Calculated properties

Calculations on MgGeP2O8 [C2/m] (uniaxial [001] strain of -1%) with HSE06 yield a calculated minimum direct band gap of 5.628 eV.

With WC, we obtain for TaAu2 [P63/mmc] a DOS within ~0.2 eV of EF of 0.644 states/eV per atom.